Calculated properties

## amorphous In-Ga-Zn oxide (In:Ga:Zn = 2:1:2), Ga atom (neighbours O at 1.84, 1.91, 2.07 and 2.20 Å; H at 1.68 Å; nearest metal Zn at 2.91 Å; 1.68 Å from the defect) at an O vacancy holding one H (charge +1; as H on metal; the missing O was bonded to 1 In, 1 Ga and 1 Zn; nearest metals Ga at 1.8 Å, Zn at 1.9 Å, In at 2.2 Å, In at 3.5 Å and Ga at 3.5 Å)
r²SCAN results
remark: not checked against measurements; a learned potential made the glass; without the cell's charged background, about 0.2 eV higher per unit of positive charge; with the core hole its sign may differ
initial-state Ga 1s core-level shift (CLS) from the mean Ga binding energy in the defect-free film: 0.53 eV
initial-state contribution to the Ga 1s binding energy shift, referenced to the same atom with no defect present: 0.57 eV

## gas-phase dissociative ionization e⁻ + ZrCp2Me2 → ZrCpMe2⁺ + Cp + 2 e⁻
ωB97M-V//ωB97X-D3(BJ) results
remark: not checked against measurements
thermodynamic threshold energy at 0 K: 10.28 eV